{"compound": "TlInTe₂ (100)/La₂Si₂O₇ (100) stack", "method": "r2SCAN+rVV10 with HSE06 band edges", "band offset VBM(TlInTe₂) − VBM(La₂Si₂O₇) [eV]": 1.83, "band offset CBM(TlInTe₂) − CBM(La₂Si₂O₇) [eV]": -4.20}
{"compound": "La₀.₇Ca₀.₃O₁.₃₅/GaN gate stack", "method": "dielectric-dependent PBE0", "remark": "a learned potential made the glass", "theoretical band gap of the dielectric [eV]": 4.938}